Simulation summary

B2GP-PLYP-D3(BJ)//ωB97X-D3(BJ) predicts that Co(CO)(NO)(PF₃)(g) dissociating to Co(CO)(PF₃)(g) and NO(g) (remark: not checked against measurements; the double hybrid and the other functionals disagree) has a bond dissociation energy (BDE) at 0 K of 0.73 eV.
PBE0-D3(BJ)//ωB97X-D3(BJ) predicts that the gas-phase dissociation FeI2(CO)2 → FeI(CO)2 + I (remark: not checked against measurements; a ground state's spin is unsure) has a bond dissociation energy (BDE) at 0 K of 2.06 eV.
CCSD(T)//ωB97X-D3(BJ) predicts that the gas-phase dissociation PO(OH)2 → PO(OH) + OH (remark: not checked against measurements) has a bond dissociation energy (BDE) at 0 K of 2.33 eV.
r²SCAN-D4//ωB97X-D3(BJ) predicts that the splitting of a free CHF₂CF₂ molecule into neutral C₂F₄ and H fragments (parent molecule: 1,1,2,2-tetrafluoroethyl radical) (remark: not checked against measurements) has a bond dissociation energy (BDE) at 0 K of 2.23 eV.
ωB97M-V//ωB97X-D3(BJ) predicts that the splitting of a free IrOCl₂ molecule into neutral IrCl₂ and O fragments (remark: not checked against measurements) has a bond dissociation energy (BDE) at 0 K of 3.99 eV.
B2GP-PLYP-D3(BJ)//ωB97X-D3(BJ) predicts that the gas-phase dissociation EtCHO → CH2CHO + CH3 (parent molecule: propanal) (remark: not checked against measurements) has a bond dissociation energy (BDE) at 0 K of 3.49 eV.
ωB97M-V//ωB97X-D3(BJ) gives the gas-phase dissociation B(allyl)Cl2 → B(allyl)Cl + Cl (remark: not checked against measurements) a bond dissociation energy (BDE) at 0 K of 4.54 eV.
B2GP-PLYP-D3(BJ)//ωB97X-D3(BJ) predicts that the splitting of a free HfCl₄(CO) molecule into neutral HfCl₃(CO) and Cl fragments (remark: not checked against measurements) has a bond dissociation energy (BDE) at 0 K of 4.72 eV.
CCSD(T)//ωB97X-D3(BJ) predicts that TiF(NH₃)(g) dissociating to TiF(g) and NH₃(g) (remark: not checked against measurements; a ground state's spin is unsure) has a bond dissociation energy (BDE) at 0 K of 0.94 eV.
PBE0-D3(BJ)//ωB97X-D3(BJ) predicts that the gas-phase dissociation RhFCl → RhCl + F (remark: not checked against measurements) has a bond dissociation energy (BDE) at 0 K of 3.95 eV.
ωB97M-V//ωB97X-D3(BJ) predicts that the gas-phase dissociation Ru(allyl)Br(CO)3 → RuBr(CO)3 + allyl (remark: not checked against measurements) has a bond dissociation energy (BDE) at 0 K of 2.54 eV.
ωB97M-V//ωB97X-D3(BJ) predicts that the gas-phase dissociation BH(OMe)2 → BH(OMe) + OCH3 (remark: not checked against measurements) has a bond dissociation energy (BDE) at 0 K of 5.83 eV.
PBE0-D3(BJ)//ωB97X-D3(BJ) predicts that the gas-phase dissociation Fe(CO)3(NH3) → Fe(CO)3 + NH3 (remark: not checked against measurements) has a bond dissociation energy (BDE) at 0 K of 1.24 eV.
B2GP-PLYP-D3(BJ)//ωB97X-D3(BJ) gives the gas-phase dissociation BMe3(AsH3) → BMe3 + AsH3 (remark: not checked against measurements) a bond dissociation energy (BDE) at 0 K of 0.06 eV.
CCSD(T)//ωB97X-D3(BJ) predicts that the gas-phase dissociation IMe → C4H5N2 (SMILES C[N+]1=[C-][N]C=C1) + CH3 (parent molecule: 1,3-dimethylimidazol-2-ylidene) (remark: not checked against measurements) has a bond dissociation energy (BDE) at 0 K of 3.24 eV.
PBE0-D3(BJ)//ωB97X-D3(BJ) gives the splitting of a free TiCl(OH) molecule into neutral Ti(OH) and Cl fragments (remark: not checked against measurements; a ground state's spin is unsure) a bond dissociation energy (BDE) at 0 K of 5.11 eV.
r²SCAN-D4//ωB97X-D3(BJ) predicts that the gas-phase dissociation HfCl(NMe2)2 → Hf(NMe2)2 + Cl (remark: not checked against measurements) has a bond dissociation energy (BDE) at 0 K of 5.60 eV.
CCSD(T)//ωB97X-D3(BJ) gives the splitting of a free RuH₂(CO) molecule into neutral RuH(CO) and H fragments (remark: not checked against measurements) a bond dissociation energy (BDE) at 0 K of 2.97 eV.
ωB97M-V//ωB97X-D3(BJ) predicts that the splitting of a free CoBr₂ molecule into neutral CoBr and Br fragments (remark: not checked against measurements) has a bond dissociation energy (BDE) at 0 K of 3.44 eV.
PBE0-D3(BJ)//ωB97X-D3(BJ) gives the splitting of a free Ti(O)H₂ molecule into neutral Ti(O)H and H fragments (remark: not checked against measurements) a bond dissociation energy (BDE) at 0 K of 2.51 eV.
B2GP-PLYP-D3(BJ)//ωB97X-D3(BJ) gives the gas-phase dissociation Ru(dmbd) → Ru + dmbd (dmbd: 2,3-dimethylbutadiene) (remark: not checked against measurements; an atom's spin-orbit lowering may be too small) a bond dissociation energy (BDE) at 0 K of 2.69 eV.
PBE0-D3(BJ)//ωB97X-D3(BJ) gives the gas-phase dissociation Si(SiMe3)F3 → SiF3 + SiMe3 (remark: not checked against measurements) a bond dissociation energy (BDE) at 0 K of 3.63 eV.
r²SCAN-D4//ωB97X-D3(BJ) gives IrCl₂(OH)(g) dissociating to IrCl₂(g) and OH(g) (remark: not checked against measurements; a ground state's spin is unsure) a bond dissociation energy (BDE) at 0 K of 2.69 eV.
ωB97M-V//ωB97X-D3(BJ) gives the splitting of a free InH₂F molecule into neutral InH₂ and F fragments (remark: not checked against measurements) a bond dissociation energy (BDE) at 0 K of 5.09 eV.